First-principles data

Task: estimate the r²SCAN ΔSCF result for the Ge–N complex (Ge_Zr–N_O) in monoclinic ZrO₂ (charge +3, on the O site with 3 Zr at 2.05 to 2.16 Å, atom: Zr with 6 O at 2.03 to 2.25 Å and 1 N at 2.50 Å, 2.3 Å from the defect) (remark: such values missed their lab check, which had only other elements).
Answer: binding-energy shift of the Zr 3d photoemission peak from its position in the defect-free material 0.56 eV, initial-state Zr 3d binding-energy shift with respect to the pristine crystal 0.63 eV and final-state term of the Zr 3d CLS (referenced to the defect-free bulk) -0.07 eV

Task: estimate the HSE06 ΔSCF result for a Zr atom (bonded to 6 O at 2.01 to 2.34 Å; 2.2 Å from the defect's centre; 3.1 Å into the amorphous Hf0.5Zr0.5O2 from the SiO2/Hf0.5Zr0.5O2 interface nearest the channel's lower face) at an O vacancy (charge 0; 0.9 Å into the amorphous Hf0.5Zr0.5O2 from the SiO2/Hf0.5Zr0.5O2 interface nearest the channel's lower face) in a stack of Hf0.5Zr0.5O2/SiO2 on Si(001) (remark: atoms' shifts narrowly missed their lab check; one small model of the interface; without the defect, a final state kept from drawing electrons into an empty level; a final state kept from drawing electrons into an empty level).
Answer: ΔEB(Zr 3d) relative to the same atom in the defect-free system -0.36 eV

Task: estimate the r²SCAN ΔSCF result for the Ga–Zr complex (Ga_In–Zr_In) in bixbyite In₂O₃ (Ia3̄, cubic) (charge +1, on the In site with 6 O at 2.18 Å and the In site with 6 O at 2.13 to 2.23 Å, atom: Zr with 6 O at 2.07 to 2.20 Å, part of the defect) (remark: such values missed their lab check, which had only other elements).
Answer: Zr 3d core-level binding energy shift relative to substitutional Zr on the In site in charge state +1 -0.02 eV, initial-state component of the Zr 3d XPS chemical shift, referenced to zirconium substituting for indium in the +1 charge state 0.00 eV and core-hole screening contribution to the Zr 3d binding-energy shift with respect to substitutional Zr_In with charge +1 -0.02 eV

Task: estimate the PBEsol ΔSCF on r²SCAN geometries result for the vacancy–H complex (v_O–Hᵢ) in zircon (ZrSiO₄) (charge -1, atom: Zr with 1 H at 1.93 Å and 7 O at 2.17 to 2.53 Å, 1.8 Å from the defect) (remark: such values missed their lab check, which had only other elements).
Answer: binding-energy shift of the Zr 3d photoemission peak from its position in the defect-free material -1.37 eV

Task: estimate the r²SCAN ΔSCF on HSE06 geometries result for a Zr atom (bonded to 6 O at 2.03 to 2.49 Å and 1 N at 2.06 Å; bonded to the added N; 1.4 Å into the orthorhombic Hf0.5Zr0.5O2 from the interface) at an O vacancy with added N (charge -1; 0.3 Å into the orthorhombic Hf0.5Zr0.5O2 from the interface) in a stack of orthorhombic Hf₀.₅Zr₀.₅O₂(100) slab supported on non-crystalline SiO₂ (remark: atoms' shifts narrowly missed their lab check; one small model of the interface; the alloy is an ordered stand-in).
Answer: ΔEB(Zr 3d) relative to the same atom in the defect-free system -0.87 eV

Task: estimate the PBEsol ΔSCF on r²SCAN geometries result for the C–Ga complex (C_O–Ga_Hf) in ZrHfO₄ (Pc, monoclinic) (polar orthorhombic phase, Hf and Zr in alternate (001) planes, charge -3, on the O site with 2 Hf at 2.12 to 2.24 Å and 2 Zr at 2.15 to 2.26 Å, atom: Zr with 6 O at 2.11 to 2.30 Å and 1 C at 2.15 Å, 2.2 Å from the defect) (remark: such values missed their lab check, which had only other elements).
Answer: binding-energy shift of the Zr 3d photoemission peak from its position in the defect-free material -1.59 eV

Task: estimate the r²SCAN ΔSCF result for the Zr–vacancy complex (Zr_La–v_O) in A-type La₂O₃ (charge +1, on the O site with 6 La at 2.73 Å, atom: Zr with 5 O at 2.05 to 2.23 Å, part of the defect) (remark: such values missed their lab check, which had only other elements; less sure, as charge may have moved towards the hole).
Answer: Zr 3d core-level binding energy shift relative to substitutional Zr on the La site in charge state +1 -0.91 eV and core-hole screening contribution to the Zr 3d binding-energy shift with respect to substitutional Zr_La with charge +1 -0.66 eV

Q: What does r²SCAN ΔSCF give for a Zr atom (bonded to 6 O at 2.03 to 2.25 Å and 1 F at 2.09 Å; bonded to the added F; 3.2 Å into the orthorhombic Hf0.5Zr0.5O2 from the electrode's outer plane that the polarization points towards) at interstitial F (2.5 Å into the orthorhombic Hf0.5Zr0.5O2 from the electrode's outer plane that the polarization points towards) in a stack of orthorhombic Hf0.5Zr0.5O2 between W(001) electrodes with 6.0 more O per nm² (remark: atoms' shifts narrowly missed their lab check; one small model of the interface; the stack has a lower, rebuilt form; includes a wider rearrangement of the stack; without the defect, a final state screened by an electron from the metal, up to 1 eV under the poorly screened one; a final state screened by an electron from the metal, up to 1 eV under the poorly screened one)?
A: The ΔEB(Zr 3d) relative to the same atom in the defect-free system is 0.17 eV.

Q: What does HSE06 ΔSCF on r²SCAN geometries give for the Al–Zr complex (Al_Ga–Zr_Ga) in monoclinic Ga₂O₃ (charge +1, on the Ga site with 6 O at 1.94 to 2.07 Å, atom: Zr with 6 O at 2.02 to 2.20 Å, part of the defect) (remark: such values missed their lab check, which had only other elements)?
A: The Zr 3d core-level binding energy shift relative to substitutional Zr on the Ga site in charge state +1 is 0.02 eV.